YAgW₂O₈ in C2/m, #12 by DFT-PBEsol -> density 7.681 g/cm³, mean distance to the nearest neighbour 1.904 Å, lattice constant a 9.842 Å, lattice constant b 10.71 Å, lattice constant c 7.152 Å, β of the conventional cell 127.4 °
Ge₂SbGaTe₄Se in P3m1, #156 by rVV10 -> density 5.915 g/cm³, mean distance to the nearest neighbour 2.928 Å, lattice constant a 4.220 Å, lattice constant c 16.86 Å, mean distance from Te to its 3 nearest neighbours 2.954 Å, mean distance from Se to its 3 nearest neighbours 2.885 Å